{"compound": "non-crystalline HfO2 confined between the (001) faces of two Ti3AlC electrodes", "system": "Al atom (bonded to 1 N at 1.84 Å and 7 Ti at 2.79 to 3.17 Å; bonded to the added N; in the electrode's outer plane) at N on O's site (1.6 Å into the amorphous HfO2 from the electrode's outer plane) in a stack", "method": "r2SCAN ΔSCF", "remark": "atoms' shifts narrowly missed their lab check; one small model of the interface; the stack's own moments are left out; the frozen core made Al's shifts 12% off in test molecules", "Al 2p BE shift vs. the mean BE inside the defect-free electrode [eV]": 0.30}
{"compound": "Al2O3/GaN(0001) stack", "system": "Al atom (bonded to 1 H at 1.61 Å and 4 O at 1.83 to 1.99 Å; bonded to the added H; 4.7 Å into the amorphous Al2O3 from the interface at the Ga face (0001) of GaN) at interstitial H (charge -1; 4.2 Å into the amorphous Al2O3 from the interface at the Ga face (0001) of GaN) in a stack", "method": "HSE06 ΔSCF", "remark": "atoms' shifts narrowly missed their lab check; one small model of the interface; the glass has partly ordered; the frozen core made Al's shifts 12% off in test molecules", "defect-induced shift in the Al 2p binding energy of the same atom [eV]": -1.45}
{"compound": "amorphous HfO2 on amorphous Al2O3", "system": "Al atom (bonded to 5 O at 1.77 to 1.94 Å; 2.3 Å from the defect's centre; 2.1 Å into the amorphous Al2O3 from the interface) at interstitial H (charge +1; 1.9 Å into the amorphous Al2O3 from the interface) in a stack", "method": "r2SCAN ΔSCF on HSE06 geometries", "remark": "atoms' shifts narrowly missed their lab check; one small model of the interface; the frozen core made Al's shifts 12% off in test molecules", "Al 2p binding energy shift relative to the average inside the defect-free amorphous Al2O3 [eV]": 0.88}
{"compound": "ZnO", "system": "Al incorporated on the Zn sublattice adjacent to Ag incorporated on the Zn sublattice (Al_{Zn}–Ag_{Zn}), charge 0, atom: Al with 4 O at 1.74 to 1.80 Å, part of the defect", "method": "r2SCAN ΔSCF", "remark": "such values missed their lab check, which had only other elements", "Al 2p core-level binding energy shift relative to substitutional Al on the Zn site in charge state +1 [eV]": -0.57, "initial-state contribution to the Al 2p core-level shift relative to substitutional Al on the Zn site in charge state +1 [eV]": -0.56, "final-state contribution to the Al 2p core-level shift relative to Al on the Zn site in charge state +1 [eV]": -0.01}
{"compound": "4H-SiC(0001) with an overlayer of Al2O3", "system": "Al atom (bonded to 1 H at 1.76 Å and 4 O at 1.78 to 1.96 Å; bonded to the added H; 1.6 Å into the amorphous Al2O3 from the interface at the Si face (0001) of 4H-SiC) at interstitial H (charge -1; 2.8 Å into the amorphous Al2O3 from the interface at the Si face (0001) of 4H-SiC) in a stack", "method": "HSE06 ΔSCF", "remark": "atoms' shifts narrowly missed their lab check; one small model of the interface; includes a wider rearrangement of the stack; atoms move off their sites; the frozen core made Al's shifts 12% off in test molecules", "Al 2p binding energy shift relative to the average inside the defect-free amorphous Al2O3 [eV]": -0.99}
{"compound": "amorphous Al2O3 on amorphous In3GaZn2O8", "system": "Al atom (bonded to 3 O at 1.75 to 1.81 Å and 1 In at 2.89 Å; 1.6 Å from the defect's centre; 0.3 Å into the amorphous Al2O3 from the interface) at an O vacancy (charge 0; 0.6 Å into the amorphous In3GaZn2O8 from the interface) in a stack", "method": "r2SCAN ΔSCF on HSE06 geometries", "remark": "atoms' shifts narrowly missed their lab check; one small model of the interface; the frozen core made Al's shifts 12% off in test molecules", "Al 2p binding energy shift relative to the average inside the defect-free amorphous Al2O3 [eV]": -0.62}
{"compound": "Al2O3 on Al0.25Ga0.75N(0001)", "system": "Al atom (bonded to 3 O at 1.79 to 2.00 Å and 1 N at 1.89 Å; 2.2 Å from the defect's centre; 1.1 Å into the amorphous Al2O3 from the interface at the N face (000-1) of Al0.25Ga0.75N) at an O vacancy (charge +2; 1.7 Å into the amorphous Al2O3 from the interface at the N face (000-1) of Al0.25Ga0.75N) in a stack", "method": "HSE06 ΔSCF", "remark": "atoms' shifts narrowly missed their lab check; one small model of the interface; the glass has partly ordered; includes a wider rearrangement of the stack; the frozen core made Al's shifts 12% off in test molecules; includes this model's interface dipole", "Al 2p core-level shift relative to the mean binding energy inside defect-free Al0.25Ga0.75N [eV]": 2.95}
{"compound": "epitaxial Al0.25Ga0.75As on GaAs(001) with no misfit strain relaxation", "system": "Al atom (bonded to 4 As at 2.44 to 2.47 Å; 3.2 Å from the defect's centre; 3.5 Å into the Al0.25Ga0.75As from the interface) at interstitial H (charge +1; 5.6 Å into the Al0.25Ga0.75As from the interface) in a stack", "method": "PBEsol ΔSCF on HSE06 geometries", "remark": "atoms' shifts narrowly missed their lab check; one small model of the interface; the alloy is an ordered stand-in; the frozen core made Al's shifts 12% off in test molecules", "defect-induced shift in the Al 2p binding energy of the same atom [eV]": 0.25, "Al 2p binding-energy shift excluding final-state screening, vs. the same atom with no defect [eV]": 0.25, "final-state term of ΔEB(Al 2p) relative to the same atom in the defect-free model [eV]": 0.00}
{"compound": "HfZrO4", "space_group": "Pc, No. 7", "system": "W incorporated on the Hf sublattice adjacent to Al incorporated on the Zr sublattice (W_{Hf}–Al_{Zr}), polar orthorhombic phase, Hf and Zr in alternate (001) planes, charge +1, atom: Al with 6 O at 1.90 to 2.10 Å, part of the defect", "method": "r2SCAN ΔSCF", "remark": "such values missed their lab check, which had only other elements", "Al 2p core-level binding energy shift relative to substitutional Al on the Hf site in charge state -1 [eV]": 0.09, "initial-state contribution to the Al 2p core-level shift relative to substitutional Al on the Hf site in charge state -1 [eV]": 0.07, "final-state contribution to the Al 2p core-level shift relative to Al on the Hf site in charge state -1 [eV]": 0.02}
{"compound": "Al2O3 film on the Si(001) substrate", "system": "Al atom (bonded to 5 O at 1.79 to 2.05 Å; 2.1 Å from the defect's centre; 2.0 Å into the amorphous Al2O3 from the interface) at an O vacancy (charge +2; 2.8 Å into the amorphous Al2O3 from the interface) in a stack", "method": "PBEsol ΔSCF on HSE06 geometries", "remark": "atoms' shifts narrowly missed their lab check; one small model of the interface; includes a wider rearrangement of the stack; a final state kept from drawing electrons into an empty level; the frozen core made Al's shifts 12% off in test molecules", "Al 2p binding energy shift relative to the average inside the defect-free amorphous Al2O3 [eV]": 0.83, "initial-state (IS) core-level shift ΔEIS of Al 2p, with the mean binding energy inside the defect-free amorphous Al2O3 taken as zero [eV]": 1.24, "core-hole relaxation contribution to the Al 2p chemical shift vs. the defect-free a-Al2O3 interior average [eV]": -0.41}
{"compound": "amorphous Al2O3 layer on a bixbyite-structured In2O3(001) substrate", "system": "Al atom (bonded to 4 O at 1.71 to 1.81 Å; 2.5 Å from the defect's centre; 0.7 Å into the amorphous Al2O3 from the interface) at an O vacancy (charge +2; 1.9 Å into the amorphous Al2O3 from the interface) in a stack", "method": "PBEsol ΔSCF on HSE06 geometries", "remark": "atoms' shifts narrowly missed their lab check; one small model of the interface; includes a wider rearrangement of the stack; the frozen core made Al's shifts 12% off in test molecules", "Al 2p binding energy shift relative to the average inside the defect-free amorphous Al2O3 [eV]": -0.49, "initial-state (IS) core-level shift ΔEIS of Al 2p, with the mean binding energy inside the defect-free amorphous Al2O3 taken as zero [eV]": -0.30, "core-hole relaxation contribution to the Al 2p chemical shift vs. the defect-free a-Al2O3 interior average [eV]": -0.19}